- LiFeO2 [Pna21], transition: Néel: r2SCAN+U fit to orders Néel temperature in the mean-field approximation from a fit to the energies of magnetic configurations 1031 K, Curie-Weiss temperature from energy mapping -1052 K, spin-wave bandwidth (total-energy mapping method) 108 meV, spin-wave speed c from a spin model fitted to the energies of magnetic orderings 32.9 km/s
- MnTcO3 [R3c]: r2SCAN+U fit to orders Néel temperature in the mean-field approximation from a fit to the energies of magnetic configurations 657 K
- Tl2MnFe2S5 [Imm2], transition: Néel: r2SCAN fit to orders, mean field Néel temperature in the mean-field approximation from a fit to the energies of magnetic configurations 1873 K
- FeSbO4 [Pnc2, orthorhombic], transition: Néel: r2SCAN+U fit to orders Néel temperature in the mean-field approximation from a fit to the energies of magnetic configurations 301 K, Curie-Weiss temperature from energy mapping -352 K, spin-wave bandwidth (total-energy mapping method) 33 meV, spin-wave speed c from a spin model fitted to the energies of magnetic orderings 13.8 km/s
- rock-salt CoO [Fm-3m, cubic], transition: Néel: r2SCAN+U fit to orders, mean field Néel temperature in the mean-field approximation from a fit to the energies of magnetic configurations 351 K
- Mn3Ti3O8 [P21/c, monoclinic], transition: Néel: r2SCAN+U fit to orders Néel temperature in the mean-field approximation from a fit to the energies of magnetic configurations 148 K, Curie-Weiss temperature from energy mapping -183 K, spin-wave bandwidth (total-energy mapping method) 81 meV, spin-wave speed c from a spin model fitted to the energies of magnetic orderings 4.4 km/s
- CaMoF6 [Fm-3m, cubic], transition: Néel: r2SCAN+U fit to orders Néel temperature in the mean-field approximation from a fit to the energies of magnetic configurations 3 K, Curie-Weiss temperature from energy mapping -4 K, spin-wave bandwidth (total-energy mapping method) 1 meV, spin-wave speed c from a spin model fitted to the energies of magnetic orderings 0.5 km/s
- NiFeOF3 [Pmn21, orthorhombic], transition: Néel: r2SCAN+U fit to orders Néel temperature in the mean-field approximation from a fit to the energies of magnetic configurations 622 K, Curie-Weiss temperature from energy mapping -967 K, spin-wave bandwidth (total-energy mapping method) 97 meV, spin-wave speed c from a spin model fitted to the energies of magnetic orderings 19.7 km/s
- KFePO4 [P-1, triclinic], transition: Néel: r2SCAN+U fit to orders, mean field Néel temperature in the mean-field approximation from a fit to the energies of magnetic configurations 133 K
- Co(OH)2 [C2/m, monoclinic]: r2SCAN+U+rVV10 fit to orders, mean field Néel temperature in the mean-field approximation from a fit to the energies of magnetic configurations 25 K
- CsRbTc2Cl6 [Fm-3m, cubic], transition: Néel: r2SCAN+rVV10 fit to orders, mean field Néel temperature in the mean-field approximation from a fit to the energies of magnetic configurations 955 K
- MnTaO3F [P41, tetragonal], transition: Néel: r2SCAN+U fit to orders Néel temperature in the mean-field approximation from a fit to the energies of magnetic configurations 42 K, Curie-Weiss temperature from energy mapping -61 K
- TlFeO2 [R32], transition: Néel: r2SCAN fit to orders, mean field Néel temperature in the mean-field approximation from a fit to the energies of magnetic configurations 1783 K
- CdCl2-type CoCl2 [R-3m]: r2SCAN+U+rVV10 fit to orders, mean field Néel temperature in the mean-field approximation from a fit to the energies of magnetic configurations 35 K
- tetragonal BiCoO3: r2SCAN+U fit to orders, mean field Néel temperature in the mean-field approximation from a fit to the energies of magnetic configurations 550 K
- CoF3 [C2/c, monoclinic], transition: Néel: r2SCAN+U fit to orders, mean field Néel temperature in the mean-field approximation from a fit to the energies of magnetic configurations 522 K
- cubic perovskite RbMnCl3: r2SCAN+U+rVV10 fit to orders, mean field Néel temperature in the mean-field approximation from a fit to the energies of magnetic configurations 150 K
- MnTiCl4 [P2/m]: r2SCAN+U+rVV10 fit to orders, mean field Néel temperature in the mean-field approximation from a fit to the energies of magnetic configurations 69 K
- BaRu2O6 [P-31m], transition: Néel: r2SCAN fit to orders Néel temperature in the mean-field approximation from a fit to the energies of magnetic configurations 1099 K, Curie-Weiss temperature from energy mapping -1264 K, spin-wave bandwidth (total-energy mapping method) 201 meV, spin-wave speed c from a spin model fitted to the energies of magnetic orderings 68.3 km/s
- KMnBr3 [I4/mcm, tetragonal], transition: Néel: r2SCAN+U+rVV10 fit to orders, mean field Néel temperature in the mean-field approximation from a fit to the energies of magnetic configurations 106 K
- antifluorite K2ReBr6, transition: Néel: r2SCAN+rVV10 fit to orders, mean field Néel temperature in the mean-field approximation from a fit to the energies of magnetic configurations 42 K
- BaNi2(PO4)2 [R-3, rhombohedral], transition: Néel: r2SCAN+U fit to orders, mean field Néel temperature in the mean-field approximation from a fit to the energies of magnetic configurations 23 K
- MgNi2(BO3)2 [Pnnm, orthorhombic], transition: Néel: r2SCAN+U fit to orders Néel temperature in the mean-field approximation from a fit to the energies of magnetic configurations 35 K, Curie-Weiss temperature from energy mapping -28 K
- Li2MnTeSe [I212121], transition: Néel: r2SCAN fit to orders Néel temperature in the mean-field approximation from a fit to the energies of magnetic configurations 321 K, Curie-Weiss temperature from energy mapping -343 K, spin-wave bandwidth (total-energy mapping method) 34 meV, spin-wave speed c from a spin model fitted to the energies of magnetic orderings 14.8 km/s